Calculated properties

ScIn2S4 in Imma, neutral In vacancy (4-fold site), 28-atom cell
functional: DFT-PBEsol
density of states within about 0.4 eV of the Fermi level: 0.195 states/eV per atom

(010)-oriented PtAu₅ surface in Cmmm, 6.0 Å slab
functional: DFT-r2SCAN
calculated band gap: 0.00 eV

VBiO₃ in Pnma
functional: HSE12
calculated band gap: 2.57 eV

Ba4FeCuO4F4 in Cmmm
functional: DFT-r2SCAN
formation energy: -2.96 eV/atom

(010)-oriented CuHgSI surface in Pna2₁, 8.3 Å slab
functional: DFT (LDA)
remark: doubtful: it includes the strain energy of another functional's geometry
surface energy: 0.35 J/m2

BaAu₂SnS₄ in I222
functional: DFT-r2SCAN
volume: 26.8 Å³/atom

Sn₂Ge₂S₃Se₅ in P3m1, neutral Sn_Ge defect (next to 6 Se), 36-atom host supercell
functional: TASK
calculated widest gap near the Fermi level: 0.353 eV
calculated gap between filled and empty levels: 0.353 eV

NbGeTe4 in Cmc21
functional: DFT-r2SCAN
remark: doubtful: it includes the strain energy of another functional's geometry
formation energy: -0.27 eV/atom

(010)-oriented CdZnS₂ surface in Pmc2₁, 20.6 Å slab
functional: DFT-HSE06
mean distance to the nearest neighbour: 2.391 Å
distance between the film's outermost nuclei: 18.70 Å
shortest distance between two atoms: 2.347 Å

Nb2Cr3Al in R-3m, Cd substituting for Al, 1 in 4
functional: r2SCAN+rVV10
density of states within about 0.4 eV of the Fermi level: 0.633 states/eV per atom

(0001)-oriented trigonal Na₃InCl₆ surface, 6.2 Å slab
functional: r2SCAN+D4
ionization energy: 7.12 eV

(100)-oriented LaAg₂Zn₂ surface in I4/mmm, 8.5 Å slab
functional: r2SCAN+SOC
surface energy: 0.95 J/m2

Y₄Au₅In in P4/mmm, neutral Y_Au defect (next to 6 Au and 8 Y), 40-atom host supercell
functional: SCAN+rVV10
remark: doubtful: the average over energy may be far from the value at the Fermi level itself, and can even change the other way
density of states within about 0.4 eV of the Fermi level: 0.571 states/eV per atom

Cd2STe in R3m, (11-20) surface, 8.7 Å film
functional: DFT-HSE06
electron affinity: 3.81 eV

SnSi₃C₂Ge₂ in P3m1
functional: DFT-PBEsol
formation energy: 0.43 eV/atom

Ca₂Al₃Si₄ in P2₁
functional: DFT-r2SCAN
density of states within about 0.4 eV of the Fermi level: 0.328 states/eV per atom

(010)-oriented marcasite-type OsTe₂ surface, 16.0 Å slab
functional: r2SCAN+rVV10
electron affinity: 4.86 eV

ScAlN₂ in C2/m, Ge_Al defect (site 3 of 3), sublattice concentration 1/8
functional: DFT-PBEsol
substitution energy: 3.52 eV

Zr₂TiSe₆, neutral Ti_Zr defect in a sheet, 36 atoms per supercell, pure elements as reference
functional: MACE-MPA-0 (machine-learned potential)
formation energy: 0.65 eV

(110)-oriented Ga₂SnTe surface in I-42d, 6.5 Å slab
functional: DFT-HSE06
ionization energy: 4.70 eV

NbVCo₂Ge₂ in Pm, Ni_Co defect (site 1 of 8), sublattice concentration 1/16
functional: DFT-r2SCAN
substitution energy: 0.56 eV

ZrRu₂Sn in P4/mmm, neutral Sn_Zr defect, 32-atom host supercell
functional: DFT-r2SCAN
calculated gap between filled and empty levels: 0.000 eV

BSi2As in I-42d, (110) surface, 9.0 Å film
functional: DFT-PBEsol
surface energy: 1.64 J/m2

wurtzite BP in P63mc, Br substituting for P, 4.17% Br
functional: HLE17
remark: doubtful: the cell's symmetry or starting geometry may have kept it from a lower structure
calculated widest gap near the Fermi level: 1.448 eV
calculated gap between filled and empty levels: 0.296 eV
experiment: undoped BP (F-43m): band gap = 2.0 eV (298 K)

Zr4InSiC2 in P-6m2
functional: DFT-PBEsol
formation energy: -0.82 eV/atom

(010)-oriented Sn₄OF₆ surface in P2₁2₁2₁, 10.7 Å slab
functional: DFT-PBEsol
electron affinity: 2.43 eV

(311)-oriented Ag surface in Fm-3m, 4.9 Å slab
functional: DFT-HSE06
remark: doubtful: it includes the strain energy of another functional's geometry
surface energy: 0.90 J/m2
experiment: Ag (Fm-3m): mean surface energy = 1.12 J/m² (polycrystal)

Ir₂Co₅ in R-3m
functional: DFT-PBEsol
formation energy: 0.09 eV/atom

Sc5GeSe5 in P-1, neutral Sc interstitial, 33-atom cell
functional: HSEsol
density of states within about 0.4 eV of the Fermi level: 0.284 states/eV per atom

high-pressure clinoenstatite (MgSiO₃), Ag_Si defect, sublattice concentration 1/8
functional: DFT-r2SCAN
net spin moment of the cell: 1 μB
largest spin moment on one atom: 0.613 μB

Zr₂AuAl₂ in P4/mbm
functional: DFT-HSE06
calculated band gap: 0.00 eV

(100)-oriented BaPd₂P₄ surface in I4/mmm, 6.8 Å slab
functional: DFT-HSE06
remark: doubtful: it includes the strain energy of another functional's geometry
surface energy: 0.48 J/m2